DFT results

At the r2SCAN level, defect chalcopyrite ZnGa2S4 (I-4) (-2% biaxial strain in the (001) plane) shows a reciprocal of the direction-averaged inverse hole effective mass of 0.470 mₑ, a strain energy of 4.293 meV per atom and a mean in-plane normal stress in the tension-positive convention of -1.597 GPa.

At the PBE+D3(BJ) level, SnSiO4 (F222, no. 22) (biaxially strained by -3% in the (001) plane, cell otherwise fixed) (remark: doubtful) shows a reciprocal of the direction-averaged inverse hole effective mass of 1.599 mₑ.

At the PBEsol level, YScAl2O6 (P2_1/c, no. 14) (pressure: 2.5 GPa) shows a reciprocal of the direction-averaged inverse hole effective mass of 1.142 mₑ.

At the PBE level, ZrGe3O8 (C222, no. 21) (+0.5% equibiaxial strain in (001)) (remark: doubtful) shows a reciprocal of the direction-averaged inverse hole effective mass of 2.906 mₑ.

At the GLLB-SC level, WMoSe4 (P-6m2, no. 187) (+2% equibiaxial strain in (0001)) shows a reciprocal of the direction-averaged inverse hole effective mass of 0.818 mₑ.

According to PBE, NaLiTaNbO6 (R3, no. 146) (-0.8% equibiaxial strain in (0001)) has a reciprocal of the direction-averaged inverse hole effective mass of 2.857 mₑ, a strain energy of 1.155 meV per atom and a mean in-plane normal stress in the tension-positive convention of -1.703 GPa.

At the vdW-DF-C09 level, TlRbH2 (P4/mmm, no. 123) shows a reciprocal of the direction-averaged inverse hole effective mass of 0.380 mₑ, a Hill-averaged shear modulus G_H of 12.10 GPa, a VRH Young's modulus of 30.67 GPa, a C11 of 57.62 GPa and a C12 of 4.41 GPa.

According to PBE, Lu2ScAlO6 (I4/m, no. 87) (pressure: 8 GPa) (remark: doubtful) has a reciprocal of the direction-averaged inverse hole effective mass of 1.082 mₑ.

According to AM05, LaLuTaNbO8 (P2, no. 3) (-2% equibiaxial strain in (010)) has a reciprocal of the direction-averaged inverse hole effective mass of 1.964 mₑ.

According to PBE+D3(BJ), SnTeSeO8 (P3m1, no. 156) (using the SnMoTeO8 cell parameters) (remark: doubtful) has a reciprocal of the direction-averaged inverse hole effective mass of 4.667 mₑ.

According to AM05, ScInN2 (R-3m, no. 166) has a reciprocal of the direction-averaged inverse hole effective mass of 0.410 mₑ.

At the r2SCAN level, Hf3SiO8 (C2/m, no. 12) shows a reciprocal of the direction-averaged inverse hole effective mass of 2.323 mₑ.

At the PBEsol level, cubic CsSnBr3 (Pm-3m) (remark: doubtful: the gap is so narrow that the bands may be inverted) shows a reciprocal of the direction-averaged inverse hole effective mass of 0.027 mₑ.

At the LDA level, InGaO3 II (under uniaxial strain of +3% in the [0001] direction, other dimensions fixed) (remark: doubtful) shows a reciprocal of the direction-averaged inverse hole effective mass of 1.706 mₑ.

At the r2SCAN level, Ga5As4Sb (I-4m2, no. 119) shows a reciprocal of the direction-averaged inverse hole effective mass of 0.095 mₑ.

According to PBEsol, K2Sb4S7 (C2/c, no. 15) (remark: doubtful) has a reciprocal of the direction-averaged inverse hole effective mass of 1.605 mₑ.